S (Pnnm) (+1.5% biaxial strain in the (001) plane) was studied in rev-vdW-DF2, where its reciprocal of the direction-averaged inverse hole effective mass equals 1.208 m₀, its energy relative to the unstrained structure equals 0.684 meV/atom and its average in-plane normal stress (+ tensile, − compressive) equals 0.352 GPa.
rhombohedral ZnAs2Te (R3m) was studied in BEEF-vdW, where its incompressibility equals 38 GPa.
Within PET-MAD-S 1.6 (machine-learned potential), Ir4Zn3In3 (P2/m) is found to have an incompressibility of 140 GPa.
Within r2SCAN+rVV10, NbSn2S5Se (P3m1) (-1.5% uniaxial strain along [11-20]) is found to have a N(E) within ~0.2 eV of EF of 0.255 states/eV per atom, an energy relative to the unstrained structure of 2.159 meV/atom and a σ_uniaxial (tensile > 0) of -2.052 GPa.
Within PET-OMat-S (machine-learned potential), cubic Ca6Bi2O (Fm-3m) is found to have a lowest ω_opt(Γ) (< 0 if imaginary) of 57.28 cm⁻¹.
trigonal ReWTe4 (P-3m1) was studied in r2SCAN+rVV10 (remark: doubtful), where its E_f equals 0.04 eV per atom.
Within BLYP, tetragonal Fe5In (P4/mmm) is found to have a N(E) within ~0.2 eV of EF of 1.063 states/eV per atom, a spin polarization P close to the Fermi level of -18.77 % and a maximum spin magnetic moment on a single atom of 2.454 μB.
Within HISS, C4H6N2S2Ge (Pmmn) (on the lattice of C4H6N2S2Sn) is found to have a computed Eg^dir of 5.053 eV.